First-principles data

hybrid DFT (HSE06) gives Rb2LiCuH4 [Fddd] a calculated band gap Eg of 3.18 eV.

GW (G0W0 from r2SCAN) predicts that HgAsP [R3m] has a calculated band gap Eg of 0.99 eV.

DFT (r2SCAN) predicts that Ba3AgRu2O9 [P-3m1] has a calculated band gap Eg of 0.00 eV.

r2SCAN+U predicts that Rb4Fe3F12 [C2/m] has a calculated band gap Eg of 1.67 eV.

DFT (r2SCAN) gives MgGa5 [Cmmm] a calculated band gap Eg of 0.00 eV.

hybrid DFT (HSE06) predicts that ordered ScAs0.75P0.25 [Cmmm] has a calculated band gap Eg of 0.00 eV.

hybrid DFT (HSE06) predicts that Cr5Te2Se6 [C2/m] has a calculated band gap Eg of 0.00 eV.

DFT (r2SCAN) predicts that Ti5MoGa2 [P-4m2] has a calculated band gap Eg of 0.00 eV.

hybrid DFT (HSE06) predicts that CsVCl14 [C2] has a calculated band gap Eg of 0.99 eV.

hybrid DFT (HSE06) gives Ba3Nb6Si4O26 [P-62m] a calculated band gap Eg of 3.87 eV.

hybrid DFT (HSE06) gives Pd4Pt [I4/m] a calculated band gap Eg of 0.00 eV.

DFT (r2SCAN) predicts that Pd2SbTe2 [C2/m] has a calculated band gap Eg of 0.00 eV.

r2SCAN+rVV10 predicts that BaEuZnS3 [Cmcm] has a calculated band gap Eg of 0.00 eV.

hybrid DFT (HSE06) gives Zr3(AsO4)4(O2)2 [P-1] a calculated band gap Eg of 3.15 eV.

DFT (r2SCAN) predicts that CoNi6Sn [P-6m2] has a calculated band gap Eg of 0.00 eV.

hybrid DFT (HSE06) predicts that TiMo2Se2S4 [P3m1] has a calculated band gap Eg of 0.38 eV.

r2SCAN+U gives LaBi3Mn8O20 [Pm] a calculated band gap Eg of 1.48 eV.

hybrid DFT (HSE06) predicts that BaZnAsH [P3m1] has a calculated band gap Eg of 1.83 eV.

hybrid DFT (HSE06) gives Cs2KIF8 [I-4m2] a calculated band gap Eg of 5.55 eV.

DFT (r2SCAN) gives K3AgF6 [P21/c] a calculated band gap Eg of 1.42 eV.

DFT (r2SCAN) predicts that ScMnNi4 [F-43m] has a calculated band gap Eg of 0.00 eV.

DFT (r2SCAN) gives YMgZn3 [Cmcm] a calculated band gap Eg of 0.00 eV.

DFT (r2SCAN) predicts that BaAu9Sb2 [R-3m] has a calculated band gap Eg of 0.00 eV.

hybrid DFT (HSE06) predicts that La4Rh4O11 [Pm] has a calculated band gap Eg of 0.48 eV.